Calculated properties

HSE06 ΔSCF on r2SCAN+rVV10 geometries run on amorphous HfO2 bearing 6.7 OH groups per square nanometer, surface Hf atom (bonded to 7 O; 2.5 Å below the adsorbate-free surface's top heavy atom) beside intact adsorbed ZrCp(NMe2)3, areal coverage of 0.84 per square nanometer (remark: its lab check passed, but had no case like this; one small patch, and a learned potential made the glass; a bond of the surface opens; less sure for a transition metal in a compound) finished: core-level Hf 4f7/2 binding-energy shift (relative to the substrate's own line) = 0.67 eV
r2SCAN ΔSCF on r2SCAN+rVV10 geometries run on silanol-terminated SiO2 (α-cristobalite, (101) face) with 4.9 single ≡Si–OH sites per nm², Hf atom (in Cl3H2HfO3Si; bonded to O and 3 Cl, and to O of the surface) of the adsorbed product of the step Si-O-H* + HfCl4 → Si-O-HfCl3* + HCl (earlier: SiCl4 binds at O-H and loses Cl as HCl, then H2O replaces the grafted group's Cl with OH, releasing HCl (three times)), areal coverage of 0.61 per square nanometer (remark: not checked against measurements; the product may have lower forms; less sure for a transition metal in a compound) finished: core-level Hf 4f7/2 binding-energy shift (relative to Hf bonded to 4 Cl in gaseous HfCl4) = -1.22 eV, initial-state part of the Hf 4f7/2 shift (relative to Hf bonded to 4 Cl in gaseous HfCl4) = -0.66 eV, final-state (screening) part of the Hf 4f7/2 shift (relative to Hf bonded to 4 Cl in gaseous HfCl4) = -0.56 eV
r2SCAN ΔSCF on r2SCAN+rVV10 geometries run on TiN(111), with a full layer of O in the places of the next N, and H on one O in three, Hf atom (in C6H18HfN3; bonded to 3 N, and to O of the surface) of the adsorbed product of the step O-H* + Hf(NMe2)4 → O-Hf(NMe2)3* + HNMe2, coverage 1.08 per nm² (remark: not checked against measurements; an idealized termination; the product may have lower forms; the hole is probably overscreened in this small cell; less sure for a transition metal in a compound) finished: core-level Hf 4f7/2 binding-energy shift (relative to Hf bonded to 4 N in gaseous Hf(NMe2)4, after adding the adsorbate-free surface's work function) = -0.65 eV, final-state (screening) part of the Hf 4f7/2 shift (relative to Hf bonded to 4 N in gaseous Hf(NMe2)4, after adding the adsorbate-free surface's work function) = -1.37 eV
r2SCAN ΔSCF on r2SCAN+rVV10 geometries run on hydroxylated hexagonal La2O3(0001), with 10.0 OH per nm², Hf atom (in C6H16HfN2; bonded to 2 N, and to 3 O of the surface) of the adsorbed product of the step O-H* + O-Hf(NEtMe)3* → (O)2Hf(NEtMe)2* + HNEtMe (earlier: Hf(NEtMe)4 binds at O-H and loses NEtMe as HNEtMe), coverage 0.83 per nm² (remark: not checked against measurements; one of several forms of this termination; the surface is metastable, as it has a lower form; the product may have lower forms; a little less sure, as it converged slowly; less sure for a transition metal in a compound) finished: core-level Hf 4f7/2 binding-energy shift (relative to Hf bonded to 4 N in gaseous Hf(NEtMe)4) = -1.64 eV, final-state (screening) part of the Hf 4f7/2 shift (relative to Hf bonded to 4 N in gaseous Hf(NEtMe)4) = -0.63 eV
HSE06 ΔSCF on r2SCAN+rVV10 geometries run on NH2/NH-terminated β-Si3N4(0001) with 6.0 NH2 nm⁻² and 6.0 NH nm⁻², Hf atom (bonded to 4 Br, and to N of the surface) of intact adsorbed HfBr4, areal coverage of 0.67 per square nanometer (remark: not checked against measurements; less sure, as electrons probably drifted into a level that the hole pulls down; less sure for a transition metal in a compound) finished: core-level Hf 4f7/2 binding-energy shift (relative to Hf bonded to 4 Br in gaseous HfBr4) = -2.50 eV
HSE06 ΔSCF on r2SCAN+rVV10 geometries run on Al2O3(0001) (α phase, clean surface), Hf atom (in Cl2Hf; bonded to 2 Cl, and to 4 O of the surface) of the adsorbed product of the step HfCl3* → HfCl2* + Cl* (earlier: HfCl4 dissociates at its bond to Cl), areal coverage of 0.73 per square nanometer (remark: not checked against measurements; the product may have lower forms; less sure for a transition metal in a compound) finished: core-level Hf 4f7/2 binding-energy shift (relative to Hf bonded to 4 Cl in gaseous HfCl4) = -1.73 eV